Formula & Theory & Remark & Migration energy of the Pd–vacancy pair on Cu sites along [1-10] [eV] & Migration energy of the Pd–vacancy pair on Cu sites along [33-2] [eV] \\
\hline
Pd diffusion along the Σ11 (113)[1-10] symmetric tilt grain boundary in fcc Cu & r²SCAN & this method missed its lab check & 0.46 & 0.93 \\